rev-vdW-DF2 predicts that EuGeKS4 in P21, monoclinic (remark: the same as without the splitting, since it is a metal in rev-vdW-DF2) has a highest phonon at Γ with LO-TO splitting of 393 cm⁻¹. r2SCAN predicts that zincochromite (Cr2O4Zn) (remark: with HSE06's ε∞) has a highest phonon at Γ with LO-TO splitting of 716 cm⁻¹. PBE+U gives inverse spinel Fe2MgO4 in Imma, orthorhombic a highest phonon at Γ with LO-TO splitting of 667 cm⁻¹. revPBE+D3 predicts that CuCrO2 in R-3m has a highest phonon at Γ with LO-TO splitting of 723 cm⁻¹. revPBE+D3 gives S3Zr in P21/m, monoclinic a highest phonon at Γ with LO-TO splitting of 512 cm⁻¹. BEEF-vdW gives spinel LiO4Ti2 (remark: the same as without the splitting, since it is a metal in BEEF-vdW) a highest phonon at Γ with LO-TO splitting of 616 cm⁻¹. r2SCAN+D4 predicts that covellite CuS (remark: the same as without the splitting, since it is a metal in r²SCAN+D4) has a highest phonon at Γ with LO-TO splitting of 458 cm⁻¹. r2SCAN+D3 gives xenotime ErO4P a highest phonon at Γ with LO-TO splitting of 1198 cm⁻¹. In the lab, AgBr (Fm-3m) shows a zone-centre LO phonon of 17.3 meV. r2SCAN0 gives rock-salt AgBr in Fm-3m a highest phonon at Γ with LO-TO splitting of 131 cm⁻¹ and a LO phonon at Γ of 131 cm⁻¹. r2SCAN gives Al2MgO4 spinel in Fd-3m, cubic a highest phonon at Γ with LO-TO splitting of 855 cm⁻¹. r2SCAN+rVV10 gives inverse spinel Fe2NiO4 in Imma, orthorhombic (remark: with HSE06's ε∞) a highest phonon at Γ with LO-TO splitting of 712 cm⁻¹. PBE+D3 predicts that AlN3Ti4 MAX phase (remark: the same as without the splitting, since it is a metal in PBE+D3) has a highest phonon at Γ with LO-TO splitting of 625 cm⁻¹.